carbon (C), two-dimensional crystal, -2% in-plane uniaxial strain perpendicular to the shortest lattice vector | revPBE (remark: doubtful: the k-mesh, or the interpolation on it, may be too coarse) | energy relative to the unstrained cell 11.65 meV/atom | uniaxial stress, positive in tension -6.800 N/m
cesium hexachlorogermanate (Cs<sub>2</sub>GeCl<sub>6</sub>) [Fm-3m, No. 225], biaxially strained by -2.25% in the (001) plane | DFT-PBE | energy relative to the unstrained cell 1.911 meV/atom | mean in-plane stress, positive in tension -0.443 GPa
W<sub>2</sub>MoO<sub>9</sub> [Cmmm, No. 65], biaxially strained by -1.6% in the (001) plane | PET-OMAD-S (machine-learned potential) | energy relative to the unstrained cell 10.99 meV/atom | mean in-plane stress, positive in tension -7.539 GPa
CuAlNBr [I2<sub>1</sub>2<sub>1</sub>2<sub>1</sub>, No. 24], biaxially strained by +0.8% in the (001) plane | DFT-PBEsol | energy relative to the unstrained cell 1.179 meV/atom | mean in-plane stress, positive in tension 1.498 GPa
Ruddlesden-Popper strontium orthostannate [I4/mmm, No. 139], biaxially strained by +0.8% in the (110) plane | PET-OMAD-S (machine-learned potential) | energy relative to the unstrained cell 1.271 meV/atom | mean in-plane stress, positive in tension 1.714 GPa
wurtzite gallium arsenide [P6<sub>3</sub>mc, No. 186], biaxially strained by -0.75% in the (0001) plane | GFN1-xTB (tight binding) | energy relative to the unstrained cell 1.022 meV/atom | mean in-plane stress, positive in tension -0.948 GPa
ordered Bi<sub>2</sub>Se<sub>1.5</sub>Te<sub>1.5</sub> [Pm, No. 6], (001) in-plane biaxial strain of +1.5%, no out-of-plane cell relaxation | SevenNet-0+D3(BJ) (machine-learned potential) | energy relative to the unstrained cell 4.486 meV/atom | mean in-plane stress, positive in tension 0.836 GPa
ordered Mg<sub>0.2</sub>Zn<sub>0.8</sub>O [R3m, No. 160], biaxially strained by +2% in the (10-10) plane | rigid-ion Morse (force field) | energy relative to the unstrained cell 5.054 meV/atom | mean in-plane stress, positive in tension 3.450 GPa